Simulation summary

| Formula | Space group | Functional | Result |
|---|---|---|---|
| MgPt6Al | P4/mmm | r2SCAN meta-GGA | average partial charge on magnesium by Bader partitioning 1.66 e; average partial charge on platinum by Bader partitioning -0.64 e; average partial charge on aluminum by Bader partitioning 2.18 e |
| Zr3Zn4 | I4/mmm, tetragonal | r2SCAN meta-GGA | average partial charge on zirconium by Bader partitioning 0.68 e; average partial charge on zinc by Bader partitioning -0.51 e |
| CaH4P2O8 | P-1 | r2SCAN meta-GGA | average partial charge on calcium by Bader partitioning 1.69 e; average partial charge on hydrogen by Bader partitioning 0.67 e; average partial charge on phosphorus by Bader partitioning 3.88 e; average partial charge on oxygen by Bader partitioning -1.51 e |
| Cs3GeS3 | C2/m, monoclinic | r2SCAN+rVV10 | average partial charge on cesium by Bader partitioning 0.80 e; average partial charge on germanium by Bader partitioning 1.05 e; average partial charge on sulfur by Bader partitioning -1.14 e |
| Zr4Ru7Ge6 | Im-3m, cubic | r2SCAN meta-GGA | average partial charge on zirconium by Bader partitioning 1.74 e; average partial charge on ruthenium by Bader partitioning -0.66 e; average partial charge on germanium by Bader partitioning -0.39 e |
| K2CoF5 | Pmmm, orthorhombic | r2SCAN+U | average partial charge on potassium by Bader partitioning 0.91 e; average partial charge on cobalt by Bader partitioning 1.96 e; average partial charge on fluorine by Bader partitioning -0.76 e |
| NiAuGa2Te4 | I-4, tetragonal | r2SCAN+rVV10 | average partial charge on nickel by Bader partitioning 0.16 e; average partial charge on gold by Bader partitioning -0.28 e; average partial charge on gallium by Bader partitioning 0.64 e; average partial charge on tellurium by Bader partitioning -0.29 e |
| C18H16N2O2 | P-1 | r2SCAN+rVV10 | average partial charge on carbon by Bader partitioning 0.16 e; average partial charge on hydrogen by Bader partitioning 0.14 e; average partial charge on oxygen by Bader partitioning -1.23 e; average partial charge on nitrogen by Bader partitioning -1.32 e |
| CsPbHgCl5 | C2/c, monoclinic | r2SCAN+rVV10 | average partial charge on cesium by Bader partitioning 0.88 e; average partial charge on lead by Bader partitioning 1.34 e; average partial charge on mercury by Bader partitioning 0.90 e; average partial charge on chlorine by Bader partitioning -0.63 e |
| SrAg2ZnGa | Imm2, orthorhombic | r2SCAN meta-GGA | average partial charge on strontium by Bader partitioning 1.42 e; average partial charge on silver by Bader partitioning -0.52 e; average partial charge on zinc by Bader partitioning -0.19 e; average partial charge on gallium by Bader partitioning -0.20 e |
| Mn2CrSbO6 | P21/c | r2SCAN+U | average partial charge on manganese by Bader partitioning 1.54 e; average partial charge on chromium by Bader partitioning 1.91 e; average partial charge on antimony by Bader partitioning 3.06 e; average partial charge on oxygen by Bader partitioning -1.34 e |
| C4H14N2O10Te2V2 | P-1, triclinic | r2SCAN+U+rVV10 | average partial charge on nitrogen by Bader partitioning -1.16 e; average partial charge on hydrogen by Bader partitioning 0.24 e; average partial charge on vanadium by Bader partitioning 2.27 e; average partial charge on carbon by Bader partitioning 0.17 e; average partial charge on oxygen by Bader partitioning -1.11 e; average partial charge on tellurium by Bader partitioning 2.45 e |
| VNi7 | Fm-3m, cubic | r2SCAN meta-GGA | average partial charge on vanadium by Bader partitioning 1.10 e; average partial charge on nickel by Bader partitioning -0.16 e |
| Rb2CdSiTe4 | I-42m, tetragonal | r2SCAN+rVV10 | average partial charge on rubidium by Bader partitioning 0.78 e; average partial charge on cadmium by Bader partitioning 0.61 e; average partial charge on silicon by Bader partitioning 0.86 e; average partial charge on tellurium by Bader partitioning -0.76 e |
| Cs2SrEuSb2 | P-4m2, tetragonal | r2SCAN+rVV10 | average partial charge on cesium by Bader partitioning 0.69 e; average partial charge on strontium by Bader partitioning 1.34 e; average partial charge on europium by Bader partitioning 1.21 e; average partial charge on antimony by Bader partitioning -1.97 e |
| Pt3Cu3In2 | Pmmm | r2SCAN meta-GGA | average partial charge on platinum by Bader partitioning -0.74 e; average partial charge on copper by Bader partitioning 0.17 e; average partial charge on indium by Bader partitioning 0.84 e |